Simulation summary

Q: What does LDA give for MoHfN2 (space group #187)?
A: The density of states within about 0.2 eV of the Fermi energy is 0.447 states/eV per atom and the mean Fermi velocity ⟨v_F⟩ is 4.579 10⁵ m/s.